transition-state theory with Eckart tunneling on CCSD(T)//ωB97X-D3(BJ) gives the vapor-phase conversion of ZrF$_4$ and CH$_3$ into ZrF$_3$ and CH$_3$F by an abstraction mechanism (remark: not checked against measurements; its basis overbinds saddles with such heavy atoms, so the barrier is probably too low) a log₁₀ of the rate coefficient in cm³ molecule⁻¹ s⁻¹ at 100 °C in the high-pressure limit of -42.2, a log₁₀ of the rate coefficient in cm³ molecule⁻¹ s⁻¹ at 200 °C in the high-pressure limit of -35.9, a log₁₀ of the rate coefficient in cm³ molecule⁻¹ s⁻¹ at 300 °C in the high-pressure limit of -31.7 and a log₁₀ of the rate coefficient in cm³ molecule⁻¹ s⁻¹ at 400 °C in the high-pressure limit of -28.7.

r2SCAN+rVV10 on rescaled PBEsol geometries predicts that the (4 3 -1) free surface of Ta [No. 229] (non-reconstructed, misoriented from the (110) plane) (remark: not checked against measurements; run without spin, though a magnetic state lies lower) has an E$_{surf}$ of 3.0 J/m2.

ωB97X-D3(BJ) predicts that gaseous BFBr2⁺ (doublet, cation of: dibromofluoroborane) has a B–F separation of 1.273 Å, a boron–bromine distance (centre to ligand) of 1.911 Å, an angle subtended at B by two Br atoms of 98 ° and a bond angle ∠(Br–B–F) of 131 °.

rev-vdW-DF2 gives the reaction RuO2* → RuO* + O* on Ru(0001) precovered with 3.9 C per nm² (1.02 nm² cell) (remark: this method puts whole depositions too far uphill; the layer rearranges into a higher form than its reference, and a lower one may exist; the search may have missed a lower arrangement of the layer) a ΔE$_{rxn}$ (species adsorbed separately) of -0.08 eV.

HSE06 on r2SCAN geometries gives a Ga atom (bonded to 5 O at 1.88 to 2.04 Å) in amorphous InGaZnO_x (In/Ga/Zn molar ratio 1/3/2) (quenched, defect-free, sample ID 7) (remark: such values missed their lab check; a learned potential made the glass) a ⁷¹Ga C_Q of -18.7 MHz.

r2SCAN+rVV10 predicts that one Fe atom on free-standing graphene with a single C vacancy whose 3 rim atoms are replaced by N (where it lands) (remark: the spin state depends on the k-mesh) has a m$_{Hirshfeld}$(Fe) of 3.29 μ_B and a total magnetic moment of 3 μ_B.

DFT-PBEsol predicts that the fcc Rh(111) / 3.6 H atoms per nm² / fcc Rh(111) junction (listed from the bottom up, close-packed rows parallel, the two leads aligned) (remark: the same calculation in r2SCAN missed its lab check; an idealized interface) has a lowest work of separation over all cuts of 4.43 J/m2.

DFT-PBEsol predicts that GaAs [No. 216] (uniaxial strain ε$_{zz}$, z ⊥ (110), ε$_{xx}$ = ε$_{yy}$ = ε$_{xy}$ = 0) has a σ$_{true}$ at 18% tensile strain of 13.4 GPa, a σ$_{true}$ at 21% tensile strain of 14.0 GPa, a σ$_{true}$ at 24% tensile strain of 14.3 GPa, a σ$_{true}$ at 27% tensile strain of 14.3 GPa and a σ$_{true}$ at 30% tensile strain of 14.0 GPa.